PBE0-D4//rev-vdW-DF2 run on sublimation Hf2(C5H12N3)6Cl2(s) → Hf2(C5H12N3)6Cl2(g) (C5H12N3 has SMILES CN(C)C(=[N-])N(C)C), P-1 molecular crystal with 1 formula unit in the primitive unit cell (remark: the same calculation in rev-vdW-DF2 missed its lab check on differences between like compounds) finished: static energy of sublimation ΔE_sub, phonons and molecular vibrations excluded = 206.0 kJ/mol, heat of sublimation at 298 K (approximated as static energy − 2RT) = 201.1 kJ/mol, D4 London dispersion contribution to the sublimation energy (no vibrations) = 218.8 kJ/mol
rev-vdW-DF2 run on SiCl3CH2CHCH2* dissociation into CH2CHCH2* and SiCl3* on the Ni/Si-terminated NiSi(111) surface (remark: not checked against measurements) finished: reaction energy with each species adsorbed separately = -1.00 eV
PBEsol on r2SCAN+rVV10 geometries run on slab model of the tetragonal HfO2 (101) surface (P42/nmc, free-standing, 6 cation layers), indexed on a 3.6 × 3.6 × 5.2 Å cell, bare, doped with 1 N for O and 1 F for O per 45 Å² cell, dopants in the outermost cation layer (remark: not checked against measurements; the doped film is only metastable) finished: solution energy (taking up HF and NH3 and giving off H2O) = 0.939 eV per N, change in vacuum-level discontinuity on dopant incorporation (surface near the dopants minus remote surface) = -0.27 eV
HSE06 (relaxed in HSE06) run on interstitial oxygen in amorphous indium gallium zinc oxide (In:Ga:Zn = 1:3:6), at a site where it rests at charge 0 as a peroxide ion, with O bonded to Zn at 1.92 Å, Zn at 1.95 Å, Zn at 2.24 Å, and O bonded to Zn at 1.98 Å, Zn at 2.10 Å, Fermi level at the conduction band minimum, against ½O2 (remark: a learned potential made the glass; not checked against measurements, and a related check on crystals missed; one site in one model) finished: charged-state formation energy (q = 0) = 1.18 eV
HSE06 ΔSCF on r2SCAN geometries run on amorphous Ga2O3 (a-Ga2O3), Ga atom (neighbours O at 1.83, 1.86 and 1.87 Å; H at 1.55 Å; nearest metal Ga at 3.04 Å; 1.55 Å from the defect) at an O vacancy holding one H (charge -1; as H on metal; the missing O was bonded to 3 Ga; nearest metals Ga at 1.3 Å, Ga at 1.6 Å, Ga at 2.6 Å, Ga at 3.5 Å and Ga at 3.5 Å) (remark: not checked against measurements; a learned potential made the glass; metals trap two of the electrons, and in HSE06 such forms are almost never as stable as charge +1; without the cell's charged background, about 0.2 eV higher per unit of positive charge) finished: Ga 2p chemical shift in binding energy, referenced to the average of all Ga sites in the defect-free film = -0.06 eV
r2SCAN+rVV10 run on bare Cu(111), reaction Hf(OtBu)4 → Hf(OtBu)3* + OtBu* (Hf(OtBu)4 = tetrakis(tert-butoxo)hafnium) at a full inhibitor layer of butanethiol (bound by BuSH → C4H9S* + ½ H2; 6.1 per nm²), 1.48 nm² cell (remark: a surface atom is drawn up, over an unknown barrier; an inhibitor lifts off the surface, over an unknown barrier; an unconfirmed saddle; includes a rearrangement of the surface; the inhibitors move aside, over an unknown barrier) finished: atoms-in-molecules (AIM) charge of the reacting Cu atom at the transition state = 0.48 e, atoms-in-molecules (AIM) charge of the reacting Hf atom at the transition state = 2.51 e, atoms-in-molecules (AIM) charge of the reacting O atom at the transition state = -1.16 e
ωB97M-V/SMD//B3LYP-D4 with 12 explicit outer waters run on the aqueous equilibrium [In(C2H6O7P2)(OH)(H2O)3] ⇌ [In(C2H5O7P2)(OH)(H2O)3]⁻ + H⁺, ligand, in any protonation state: 1-hydroxyethane-1,1-diphosphonate (remark: this method missed its lab check; the method's mean absolute error on like measurements is 1.6 log units) finished: pKa value at 25 °C = 2.9, standard reaction Gibbs energy at 25 °C = 16.8 kJ/mol
r²SCAN run on low-density amorphous InGaZnO4 (4.75 g/cm³), Zn atom (neighbours O at 1.81, 1.91 and 2.06 Å; nearest metal In at 2.82 Å; 4.38 Å from the defect) at an O vacancy holding one H (charge 0; as H on metal; the missing O was bonded to 2 In, 1 Ga and 1 Zn; nearest metals Zn at 2.0 Å, Ga at 2.2 Å, In at 2.6 Å, In at 2.9 Å and Ga at 3.2 Å) (remark: not checked against measurements; a learned potential made the glass; the isotropic part lacks core polarization; this form is never the stable one in HSE06) finished: zinc-67 isotropic hyperfine constant = 14.3 MHz, ⁶⁷Zn HFC tensor principal value of least magnitude = 13.7 MHz, principal ⁶⁷Zn hyperfine coupling constant of intermediate magnitude = 14.1 MHz, zinc-67 principal hyperfine parameter A of largest magnitude = 15.1 MHz
optB88-vdW//rev-vdW-DF2 run on Ru(tmm)(CO)3 adsorbed on Ru(0001) precovered with 7.5 NH per nm², 1.59 nm² cell, tmm: trimethylenemethane (remark: the same calculation in rev-vdW-DF2 missed its lab check on clean surfaces) finished: adsorbate binding energy (negative = attractive) = -2.39 eV
LAK on r2SCAN geometries run on amorphous gallium-zinc oxide (2:1 Ga:Zn), Ga atom (bonded to 4 O at 1.82 to 1.86 Å) (the lower in coupling of 2 such), undefected host, quenched structure no. 1 (remark: such values missed their lab check; a learned potential made the glass) finished: ⁷¹Ga QCC (C_Q) = -6.1 MHz
r2SCAN+rVV10 run on TiI4 adsorbed at the hydroxylated (001) surface of anatase TiO2, with a terminal OH density of 4.7 nm⁻², molecular adsorbate, areal density 0.78 nm⁻² (remark: the real surface's reconstruction is left out) finished: net atoms-in-molecules (Bader) charge on the adsorbate = 0.10 e, adsorption-induced change in vacuum level, ΔE_vac = 0.48 eV
detailed balance with unit sticking on RPBE//rev-vdW-DF2 run on AlH2I/NiAl(110) with mixed Al/Ni termination (remark: the same calculation in rev-vdW-DF2 missed its lab check on binding energies) finished: log₁₀ of the desorption rate coefficient in s⁻¹ at 200 °C = 2.5, log₁₀ of the desorption rate coefficient in s⁻¹ at 300 °C = 5.1, log₁₀ of the desorption rate coefficient in s⁻¹ at 400 °C = 6.8
scalar-relativistic CCSD(T) run on an isolated pair of neutral P and Cr atoms, lowest electronic state found, head-on collision, by centre-of-mass energy (remark: not checked against measurements; less sure, as one determinant describes the pair poorly) finished: turning-point distance for a collision energy of 30 eV = 1.164 angstrom
PBEsol ΔSCF on r2SCAN+rVV10 geometries run on clean RuAl(110), surface Ru atom (bonded to 6 Al and 4 Ru, and to 2 C of the adsorbate; 0.1 Å above the adsorbate-free surface's top heavy atom; one of 2 alike) beside intact adsorbed pyrrole, adsorption density 1.00 nm⁻² (remark: its lab check passed, but had no case like this) finished: binding energy offset of the ruthenium 3d5/2 photoemission peak from the substrate's own peak = 0.24 eV
PBEsol run on polar orthorhombic (Pca21) Hf0.5Zr0.5O2 with Y on 3.12% of the cation sites and H on 1.56% of the anion sites, stress-free, one quasi-random Zr16Hf15YO63H cell (remark: not checked against measurements) finished: orientationally averaged ε∞ = 5.32
transition-state theory on HSE06-D3(BJ)//r2SCAN+rVV10 run on a-Al2O3 with an OH site density of 7.2 sites/nm², reaction [C6H6N]* + WCl5 → Cl* + [C6H6N]WCl4 at a full inhibitor layer of aniline (bound by aniline + OH* → C6H6N* + H2O; 4.5 per nm²), in-plane cell area 1.11 nm², pressure of the gas 10 Pa (remark: not checked against measurements; its electronic state is in doubt; one patch of a glass that a learned potential made; the slab has a lower form; the top may be a constrained point on the way into the layer; with estimated vibrations) finished: activation energy for reaction out of the adsorbed state from the Arrhenius equation at 400 °C = 2.45 eV, decadic logarithm of the rate coefficient in s⁻¹ for reaction out of the adsorbed state at 400 °C = -6.5
HSE06-D3(BJ)//r2SCAN+rVV10 run on amorphous SiO2 with a surface OH concentration of 4.1 × 10¹⁴ cm⁻², etch step (*O)Si(OH)3 + H2O(g) → *OH + Si(OH)4(g) (H2O breaking the last Si-O back bond, with a neighbouring group of the surface as the proton's relay; once the site has reacted with 1 H2O), at one SiO₄ unit with initial-state Si–O distances of 1.61, 1.62, 1.63 and 1.64 Å, lateral cell area 1.45 nm² (remark: r2SCAN+rVV10 missed its lab check on barriers; one patch of a glass that a learned potential made; one site of one small amorphous model; the surface is metastable, as it has a lower form) finished: intrinsic barrier from the adsorbed state = 1.30 eV, transition-state energy relative to the separated reactants = 0.71 eV, reverse barrier from the adsorbed products = 1.18 eV, effective barrier including desorption, defined as the largest rise from any state to a later state = 1.44 eV
r2SCAN-D4//ωB97X-D3(BJ) run on gas-phase ion-pair formation e⁻ + SiPh(OMe)2 → Si(OMe)2⁺ + Ph⁻ + e⁻ (remark: not checked against measurements) finished: thermochemical threshold at 0 K = 9.63 eV
transition-state theory on CCSD(T)//PBE0-D3(BJ) with Lindemann falloff run on the gas-phase reaction AlH3 → AlH + H2 (remark: the same calculation in ωB97M-V missed its lab check on main-group rates) finished: base-10 logarithm of the reaction rate constant in s⁻¹ at 300 °C in N2 at 100 Pa = -13.3
ωB97X-D3(BJ) run on gaseous Zn(CH3O)(CH3) finished: dipole moment = 1.60 D
RPBE//rev-vdW-DF2 run on elementary step *Al(CH3)2 + *MoO2Cl2 → *Al(CH3)2Cl + *MoO2Cl on the Mo(111) surface (remark: this method puts whole depositions too far uphill) finished: reaction energy with each species adsorbed separately = -0.70 eV
HSE06 run on diamond-cubic Ge [Fd-3m], Ag on Ge's site, net spin 2 μB at charge -1 and 1 μB at charge -2 (remark: the spin is unsure; such values missed their lab check) finished: lattice relaxation energy in charge state -1, starting from the relaxed structure of charge state -2 = 0.07 eV, HR factor, q = -1, starting at the q = -2 geometry = 6.1, effective phonon energy at charge -1, -1/-2 configuration coordinate = 11 meV, lattice relaxation energy in charge state -2, starting from the relaxed structure of charge state -1 = 0.08 eV, HR factor, q = -2, starting at the q = -1 geometry = 7.2, effective phonon energy at charge -2, -1/-2 configuration coordinate = 11 meV
PBE0-D3(BJ)//ωB97X-D3(BJ) run on gas-phase ion-pair formation e⁻ + InCl2(dmp) → InCl(dmp)⁺ + Cl⁻ + e⁻, dmp: 3-dimethylaminopropyl (remark: not checked against measurements) finished: thermochemical threshold at 0 K = 6.47 eV
scalar-relativistic PBE0 run on F + V system (two neutral atoms in free space), lowest state found, referenced to the free atoms (remark: not checked against measurements) finished: interaction potential at an internuclear distance of 1.5 Å = -4.076 eV